DFT results

Cd6S5Se (space group Cm, No. 8), +1% (001) biaxial strain by RPBE => computed E_gap 1.10 eV
ordered Si0.5Ge0.125Sn0.375 (space group P2, No. 3), +0.75% shear deformation between [001] and [010] by GGA-PBEsol => mean distance to the closest neighbouring atom 2.478 angstrom, shortest Si nearest-neighbour distance 2.406 angstrom, longest Si–neighbour distance in the first coordination sphere 2.595 angstrom
In2GaNAs2 (space group P3m1, No. 156) by PET-OMAD-S (machine-learned potential) => softest optical mode frequency at q = 0 (negative if unstable) 35.50 1/cm
Sn2C3 (space group R3m, No. 160) by DFT-LDA => ΔH_f 1.36 eV atom⁻¹